First-principles data

tetragonal Li₂MnSnO₄ (I4̄m2) by G0W0 from HSE06 → smallest same-spin direct gap from G0W0 on top of HSE06 3.16 eV, energy separation between spin-up and spin-down conduction band minima from one-shot GW on HSE06 0.00 eV, bandgap from single-shot GW on top of HSE06 3.05 eV, exchange splitting of the valence band maximum from G0W0 on top of HSE06 0.00 eV
orthorhombic Mn<sub>2</sub>BaO<sub>3</sub> (Immm, No. 71) by G0W0 from HSE06 → smallest same-spin direct gap from G0W0 on top of HSE06 3.57 eV, energy separation between spin-up and spin-down conduction band minima from one-shot GW on HSE06 0.00 eV, bandgap from single-shot GW on top of HSE06 3.27 eV, exchange splitting of the valence band maximum from G0W0 on top of HSE06 0.00 eV
monoclinic SnCrO<sub>4</sub> (C2/m, No. 12) by G0W0 from HSE06 → smallest same-spin direct gap from G0W0 on top of HSE06 2.09 eV, energy separation between spin-up and spin-down conduction band minima from one-shot GW on HSE06 1.39 eV, bandgap from single-shot GW on top of HSE06 2.07 eV, exchange splitting of the valence band maximum from G0W0 on top of HSE06 0.41 eV